When a surface W atom (bonded to 10 W, and to 2 C of the adsorbate; 0.2 Å above the adsorbate-free surface's top heavy atom; one of 2 alike) beside intact adsorbed tricarbonyl(2,3-dimethylbutadiene)ruthenium on bare W(110) surface (coverage = 0.88/nm2) is calculated with RPBE ΔSCF on r2SCAN+rVV10 geometries (remark: its lab check passed, but had no case like this; at best metastable, as a reacted form is lower), the W 4f7/2 binding energy (referenced to the Fermi level, calibrated to one measured line) is 31.49 eV and the binding energy offset of the tungsten 4f7/2 photoemission peak from the substrate's own peak is 0.09 eV.